Computed values

According to DFT (r2SCAN), LaAuS2 (lanthanum gold sulfide) (Pbcm) has a lattice parameter a of 6.343 Å, a b-axis lattice constant of 7.390 Å and a c-axis length of 7.868 Å.
According to DFT (r2SCAN), LaRhPdSi2 (I-4m2) has a lattice parameter a of 4.199 Å, a c-axis length of 10.13 Å, a mass per unit volume of 7.523 g/cm3, a mean nearest-neighbor separation of 2.613 Å and a shortest interatomic distance of 2.461 Å.
According to DFT (r2SCAN), CaMn2NP (Cmcm) has a lattice parameter a of 3.591 Å, a b-axis lattice constant of 10.96 Å, a c-axis length of 6.931 Å, a mass per unit volume of 4.747 g/cm3, a mean nearest-neighbor separation of 2.102 Å and a shortest interatomic distance of 1.874 Å.
According to DFT (r2SCAN), an As substitutional on S in braggite (PdPt3S4) (1-in-16 replacement) has a lattice parameter a of 6.449 Å, a c-axis length of 6.665 Å, a mean dopant-site bond length (CN = 4) of 2.398 Å and a ΔV/V (per-atom volumes) of 0.975 %.
According to DFT (r2SCAN), a 2D form of GeSSe has a lattice parameter a of 21.16 Å, a b-axis lattice constant of 21.81 Å and a thickness between the outermost atoms of 2.918 Å.
At the DFT (r2SCAN) level, a Cs substitutional on Ra in NaCl-type RaO (1-in-16 replacement) shows a lattice parameter a of 5.736 Å, a mean dopant-site bond length (CN = 6) of 3.036 Å and a ΔV/V (per-atom volumes) of 0.249 %.
According to DFT (r2SCAN), SrHfIr2Al (I-4m2) has a lattice parameter a of 4.272 Å and a c-axis length of 11.38 Å.
In the lab, Ga2Te5 (I4/m) shows a = 7.913, c = 6.848 Å (tetragonal). At the DFT (r2SCAN) level, Ga2Te5 (gallium telluride) (I4/m) shows a lattice parameter a of 8.148 Å and a c-axis length of 6.917 Å.
According to DFT (r2SCAN), a Ni substitutional on Cu in Sr-Cu-Ga compound Sr3Cu2Ga7 (C2/m) (1-in-6 replacement) has a lattice parameter a of 9.800 Å, a b-axis lattice constant of 5.661 Å, a c-axis length of 9.264 Å, a mean dopant-site bond length (CN = 6) of 2.510 Å and a ΔV/V (per-atom volumes) of -0.334 %.
According to DFT (r2SCAN), the Sc-Al compound Sc5Al3 (I4/mmm) has a lattice parameter a of 4.336 Å, a c-axis length of 17.54 Å, a mass per unit volume of 3.079 g/cm3, a mean nearest-neighbor separation of 2.989 Å and a shortest interatomic distance of 2.963 Å.
According to DFT (r2SCAN), an Ag substitutional on Al (11-fold site) in Cu-Al compound Cu2Al3 (P-3m1) (1-in-18 replacement) has a lattice parameter a of 4.118 Å, a c-axis length of 4.974 Å, a mean dopant-site bond length (CN = 11) of 2.737 Å and a ΔV/V (per-atom volumes) of 0.446 %.
In the lab, Mo2FeB2 (P4/mbm) shows a = 5.782, c = 3.148 Å (Si2U3 type). According to DFT (r2SCAN), Mo2FeB2 (molybdenum iron boride) (P4/mbm) has a lattice parameter a of 5.768 Å and a c-axis length of 3.140 Å.
At the DFT (r2SCAN) level, CaCo2Si2N (I4/mmm) shows a lattice parameter a of 3.710 Å, a c-axis length of 11.77 Å, a mass per unit volume of 4.679 g/cm3, a mean nearest-neighbor separation of 2.040 Å and a shortest interatomic distance of 1.727 Å.
At the DFT (r2SCAN) level, ScHfZn2 (Fm-3m) shows a lattice parameter a of 6.604 Å, a mass per unit volume of 8.170 g/cm3, a mean nearest-neighbor separation of 2.859 Å and a shortest interatomic distance of 2.859 Å.
According to DFT (r2SCAN), a Cl substitutional on O (4-fold site) in CaSc2MoO6 (calcium scandium molybdenum oxide) (R3) (1-in-24 replacement) has a lattice parameter a of 5.437 Å, a c-axis length of 14.65 Å and a mean dopant-site bond length (CN = 4) of 2.489 Å.
According to hybrid DFT (HSE06), a P substitutional on O (site 2 of 2) in Sc3AlO6 (scandium aluminum oxide) (R-3) (1-in-24 replacement) has a lattice parameter a of 8.693 Å, a c-axis length of 10.34 Å, a mean dopant-site bond length (CN = 4) of 2.527 Å and a ΔV/V (per-atom volumes) of 2.573 %.
At the DFT-PBEsol level, W substituting for Ce in ceria (CeO2) (Fm-3m) (1 in 16) shows a lattice parameter a of 5.372 Å, a mean dopant-site bond length (CN = 8) of 2.127 Å and a ΔV/V (per-atom volumes) of -1.457 %.
When SiC (P63mc) is measured, a = 3.073, c = 10.05 Å (4H) and the density is 3.2 g/cm³ (4-layer polytype, ceramic, sintered, mixed 4H/6H, powder with 1.69 wt% O). According to DFT (r2SCAN), 4H-SiC (P63mc) has a lattice parameter a of 3.077 Å, a c-axis length of 10.07 Å, a mass per unit volume of 3.225 g/cm3, a mean nearest-neighbor separation of 1.884 Å and a shortest distance between non-H atoms of 1.883 Å.
According to DFT-PBEsol, NbCrNi14 (P4/mmm) has a lattice parameter a of 4.976 Å and a c-axis length of 6.975 Å.
According to DFT (r2SCAN), Cs2PoAt6 (Fm-3m) has a lattice parameter a of 12.27 Å.
According to DFT-PBEsol, an Ir substitutional on Pt in La-Pt-Au-Ga compound LaPtAuGa2 (Cmme) (1-in-6 replacement) has a lattice parameter a of 6.267 Å, a b-axis lattice constant of 6.121 Å, a c-axis length of 10.27 Å, a mean dopant-site bond length (CN = 5) of 2.517 Å and a ΔV/V (per-atom volumes) of -0.252 %.
At the DFT (r2SCAN) level, HgP2 (Cm) shows a lattice parameter a of 5.682 Å, a b-axis lattice constant of 3.280 Å, a c-axis length of 7.881 Å, a mass per unit volume of 6.115 g/cm3, a mean nearest-neighbor separation of 2.597 Å and a cell angle beta (conventional cell) of 103.9 °.
At the DFT (r2SCAN) level, a Sn substitutional on In in NaAgIn2Te4 (sodium silver indium telluride) (I-42m) (1-in-10 replacement) shows a lattice parameter a of 6.463 Å, a c-axis length of 13.89 Å and a ΔV/V (per-atom volumes) of 0.779 %.
According to DFT (r2SCAN), NbW2Mo3 (Cmmm) has a lattice parameter a of 4.502 Å, a b-axis lattice constant of 9.554 Å and a c-axis length of 4.481 Å.